DFT results

Task: estimate the r²SCAN result for Ba2WPN5 [Pnma].
Answer: formation energy -1.0 eV/atom

Q: What does r2SCAN+rVV10 give for the zirconium tin oxide ZrSnO3 [R-3]?
A: The formation energy is -2.7 eV/atom.

Task: estimate the r²SCAN result for the Ba-Cu-Ga compound Ba3Cu2Ga [Cmcm].
Answer: average volume per atom 33 A^3/atom

Task: estimate the r2SCAN+rVV10 result for Se2S [C2].
Answer: density 4.04 g/cm^3, signed distance to the hull of all other phases (positive above) 35 meV per atom and crystal binding energy relative to isolated atoms 2.79 eV/atom

Task: estimate the HSE result for Ta4Pt5Ge5 [I-4].
Answer: calculated energy band gap 1.7 eV

Q: What does r2SCAN+rVV10 give for the rubidium palladium chromium telluride Rb2PdCr2Te4 [Pm]?
A: The average volume per atom is 29 A^3/atom.

Q: What does r²SCAN give for Ca2La4Ni3N6 [Immm]?
A: The highest Γ-point phonon frequency without LO–TO splitting is 634 cm^-1.

Task: estimate the r²SCAN result for the (100) surface of ScNbO4 [I41md].
Answer: VBM depth below vacuum 7.7 eV

Q: What does r²SCAN give for NdMn2Ge2 [I4/mmm]?
A: The incompressibility is 82 GPa.

Task: estimate the HSE result for Na15Sn4ReO18F2 [P-1].
Answer: calculated energy band gap 3.9 eV

Task: estimate the r2SCAN+U result for the (11-20) surface of KFe2Ge3O8(OH)3 [P63/m].
Answer: surface energy σ 1.0 J/m2

Q: What does r²SCAN give for MgMnSn [P4/nmm]?
A: The formation energy is -0.2 eV/atom.